First-principles data

α-cristobalite SiO2(101) with 4.9 Cl per nm², reacted GaMe3 (split into C2H6ClGa (with Cl from the slab, with no bond to the surface) and CH3 (on Si)), coverage 0.61 per nm² / r2SCAN on r2SCAN+rVV10 geometries (remark: other products may be lower) / shift of the vacuum level by the adsorbate (relative to the adsorbate-free surface) -0.33 eV